r²SCAN run on AlIr2Nb (Fm-3m) finished: E_form = -0.60 eV atom⁻¹
HSE06+D3 run on AuCl3 (gold(III) chloride) (P2_1/c), +1% (001) biaxial strain, out-of-plane dimension fixed finished: computed E_g^dir = 2.739 eV